Computed values

When Ta_Cu in ilmenite-type CuVO3 [R-3, No. 148] (1 in every 8 substituted) is calculated with HSE06 hybrid DFT, the calculated maximum bandgap in the neighbourhood of the Fermi energy is 0.696 eV, the calculated highest occupied to lowest unoccupied eigenvalue gap is 0.696 eV, the M_tot per cell is 4 Bohr magnetons and the maximum local spin moment is 1.053 Bohr magnetons.
When AlB2P2As [C2] is calculated with r2SCAN meta-GGA, the calculated maximum bandgap in the neighbourhood of the Fermi energy is 0.891 eV and the calculated highest occupied to lowest unoccupied eigenvalue gap is 0.891 eV.
We ran DFT-LDA on SrB2S4 [P2/m] and found that its calculated maximum bandgap in the neighbourhood of the Fermi energy is 2.343 eV and its calculated highest occupied to lowest unoccupied eigenvalue gap is 2.343 eV.
We ran DFT-LDA on CaP2O4H4 [C2/c, No. 15] and found that its calculated maximum bandgap in the neighbourhood of the Fermi energy is 5.277 eV and its calculated highest occupied to lowest unoccupied eigenvalue gap is 5.277 eV.
When Ca_Mg (site 1 of 2) in CsMgH3 [R-3m, No. 166] (16.7% Ca-doped) is calculated with DFT (PBEsol), the calculated maximum bandgap in the neighbourhood of the Fermi energy is 2.266 eV and the calculated highest occupied to lowest unoccupied eigenvalue gap is 2.266 eV.
When Va_Se (q = 0) (next to 3 Ag and 1 Sn) in Ag2SnSe3 [Cm, No. 8] (36-site supercell) is calculated with r2SCAN meta-GGA, the calculated maximum bandgap in the neighbourhood of the Fermi energy is 0.434 eV and the calculated highest occupied to lowest unoccupied eigenvalue gap is 0.434 eV. In the lab, undoped Ag2SnSe3 (phase not stated) shows a band gap of 0.84 eV (77 K, photoelectric gap, photoconductivity).
When Sr2CaIn2As4 [P-1] is calculated with HSE06 hybrid DFT, the calculated maximum bandgap in the neighbourhood of the Fermi energy is 0.754 eV and the calculated highest occupied to lowest unoccupied eigenvalue gap is 0.754 eV.
When C substituting for N (site 4 of 6) in AlB2N3 [Pm] (1 in 36) is calculated with HSE06 hybrid DFT, the calculated maximum bandgap in the neighbourhood of the Fermi energy is 2.526 eV, the calculated highest occupied to lowest unoccupied eigenvalue gap is 1.662 eV, the M_tot per cell is 1 Bohr magnetons and the maximum local spin moment is 0.388 Bohr magnetons.
We ran HSE06 hybrid DFT on Ge substituting for P in Mg2Si2PAs3 [C2] (1 in 4) (remark: doubtful) and found that its calculated maximum bandgap in the neighbourhood of the Fermi energy is 0.899 eV.
When Ta_W in a sheet of Ag2WSe4 (1 in every 4 substituted) is calculated with r2SCAN meta-GGA, the calculated maximum bandgap in the neighbourhood of the Fermi energy is 1.208 eV and the calculated highest occupied to lowest unoccupied eigenvalue gap is 0.000 eV.
We ran HSE06 hybrid DFT on Co_Mg in bridgmanite (MgSiO3) [Pnma, No. 62] (1 in every 8 substituted) and found that its calculated maximum bandgap in the neighbourhood of the Fermi energy is 5.127 eV, its calculated highest occupied to lowest unoccupied eigenvalue gap is 5.127 eV, its M_tot per cell is 3 Bohr magnetons and its maximum local spin moment is 2.643 Bohr magnetons. When undoped MgSiO3 (enstatite, Pbca) is measured, the band gap is 8.8 eV (300 K, normal-incidence specular reflectance).
We ran optB88-vdW on Va_Ge (q = 0) (site 5 of 7) in Ge7S3Se4 [Cm, No. 8] (42-site supercell) and found that its calculated maximum bandgap in the neighbourhood of the Fermi energy is 0.383 eV and its calculated highest occupied to lowest unoccupied eigenvalue gap is 0.000 eV.